{"compound": "V2BeC2", "space_group": "P63/mmc", "method": "DFT (LDA)", "formation energy from the elements [eV atom⁻¹]": -0.4}